diffusion of the interstitial O along the Σ5 (310)[001] symmetric tilt grain boundary in fluorite NiSi2 / GGA-PBEsol (remark: not checked against measurements) / segregation energy relative to the same defect in bulk NiSi2 (negative = favourable) -1.59 eV